Calculated properties

Q: What does DD-r²SCAN give for Cu_i in monoclinic hafnium oxide [P21/c, no. 14] (in its lowest form at each charge) (remark: not checked against measurements)?
A: The min eig(Pij), elastic dipole tensor, q = +1, EF − E_VBM = 0 (positive for expansion) is 2.9 eV, the intermediate principal value of the elastic dipole tensor (positive = expansive) for charge state +1, Fermi level at the VBM is 7.2 eV and the largest elastic dipole eigenvalue at charge +1, Fermi energy at the valence-band maximum (positive if the lattice expands) is 13.0 eV.

Q: What does harmonic transition-state theory on r²SCAN+rVV10//rev-vdW-DF2 give for loss of one H atom from adsorbed AlHCl2 to the surface, forming AlCl2* and H*, on Al-terminated CuAl2(001) (θ phase) (remark: the same calculation in rev-vdW-DF2 missed its lab check on barriers)?
A: The log10 k_fwd (s⁻¹) at 200 °C is 8.2, the log10 k_fwd (s⁻¹) at 300 °C is 9.1, the log10 k_fwd (s⁻¹) at 400 °C is 9.7, the log10 of the reverse rate coefficient in s⁻¹ per surface site at 300 °C, for unit coverages of the reacting species is 11.3 and the reactive sticking coefficient at 300 °C (log10) is 0.0.

Q: What does r²SCAN+rVV10 give for one Sn atom on free-standing pristine monolayer 1T-PtS2 (at the transition state for passing through)?
A: The deformation energy, E_def, of the 2D sheet is 7.31 eV.

Q: What does scalar-relativistic r²SCAN give for a pair of neutral Cr and Se atoms in vacuum (lowest electronic state found, relative to the separate atoms) (remark: not checked against measurements)?
A: The interaction energy at a separation of 2 Å is -2.429 eV.

Task: estimate the rev-vdW-DF2 result for the reaction SiFN(CH3)2* → N(CH3)2* + SiF* on Si-terminated PtSi(011) (axes b < a < c) (remark: this method missed its lab check).
Answer: activation barrier relative to the adsorbed reactant 0.58 eV

Task: estimate the rev-vdW-DF2//r²SCAN+rVV10 result for the reaction SnH3* + H* → SnH2* + H2(g) (elimination from an adsorbed fragment; the group's H leaves with the other site's H) at the two atoms of one dimer (Ge-SnH3 and Ge-H) on otherwise saturated H/Si(001)-(2×1) surface (2.36 nm² cell) (remark: not checked against measurements; the path's product lies well above the lowest).
Answer: activation barrier for the reverse reaction, starting from the adsorbed products 0.08 eV and overall ΔE‡ including the desorption step (greatest rise from any state to any that follows it) 1.41 eV

Task: estimate the r²SCAN ΔSCF on HSE06 geometries result for an O atom (bonded to 2 Si at 1.67 Å and 1 La at 2.76 Å; 2.5 Å into the amorphous SiO2 from the interface) in a stack of all-amorphous La2O3-on-SiO2 stack (remark: atoms' shifts narrowly missed their lab check; one small model of the interface; includes this model's interface dipole).
Answer: O 1s binding energy shift relative to the average inside the amorphous La2O3 4.29 eV

Task: estimate the RPBE//rev-vdW-DF2 result for the reaction H2* + F* → HF* + H* on Ru/Si-terminated CsCl-type RuSi(110) (remark: not checked against measurements).
Answer: reaction energy at infinite separation of the adsorbed species 0.62 eV